DFT results

Si on the Co site at the coincidence interface between B20 CoSi(001) and N-terminated TiN(111), antisite coverage of 1 per 1.15 nm², lattice matching 6:15 (surface cells), θ = 0°, ε(TiN) = 1.5%, -2.4% by PBEsol (remark: not checked against measurements; an idealized interface, with no sites tried inside the TiN; the interface was relaxed in a higher electronic state) => minimum segregation energy over all sites, relative to a substitutional site in bulk CoSi (negative if bound) -2.98 eV